DFT results

Task: estimate the DD-r2SCANH result for HfSeH2 in R-3m (-1% biaxial strain in the (0001) plane).
Answer: calculated bandgap 1.4 eV

Q: What does mBEEF give for Cs2RbAsF6 in Fm-3m (-0.8% uniaxial deformation along [110])?
A: The calculated bandgap is 5.0 eV.

Q: What does HSE12s give for BaPtSnSi2 in I4mm?
A: The calculated bandgap is 0.0 eV.

Task: estimate the PBE0 result for Ga3PAs2 in I-4m2 (-1.2% biaxial strain in the (001) plane).
Answer: calculated bandgap 2.5 eV